1. gaseous HfCl4(thf), name: tetrachloro(tetrahydrofuran)hafnium: ωB97X-D3(BJ) minimum center–ligand bond length r(Hf–Cl) 2.340 Å, center-to-ligand d_max(Hf–Cl) 2.363 Å, distance between Hf and O 2.284 Å, Cl-Hf-Cl bond angle (min.) 97 °, widest Cl–Hf–Cl angle 119 °, smallest chlorine–hafnium–oxygen angle 82 °